Compound & Symmetry & Case & Theory & Electron affinity χ [eV] \\
\hline
Fr2HCl & R-3m & (11-20) surface, 14.2 Å film & DFT-PBEsol & 1.02 \\
NaCrSe2 & R3m, #160 & (11-20) face, 9.3 Å film & hybrid DFT (HSE06) & 4.10 \\